Computed values

- ZnGdI5 [C2/m]: r2SCAN+rVV10 enthalpy of formation -1.18 eV per atom
- TlOF [Pbcm]: r2SCAN meta-GGA enthalpy of formation -1.35 eV per atom